Calculated properties

reaction Ru(tmm)(CO)3* → Ru(tmm)(CO)2* + CO* on Ru(0001) precovered with 7.5 H per nm², 1.59 nm² cell, tmm: trimethylenemethane; harmonic transition-state theory on optB88-vdW//rev-vdW-DF2 (remark: the same calculation in rev-vdW-DF2 missed its lab check on clean surfaces' barriers; an adsorbed state may be short-lived; no saddle, as the path falls straight to the products; may be too fast, as any rise to the separated fragments isn't counted); log10 k_fwd (s⁻¹) at 200 °C: 12.3; log10 k_fwd (s⁻¹) at 300 °C: 12.4; log10 k_fwd (s⁻¹) at 400 °C: 12.4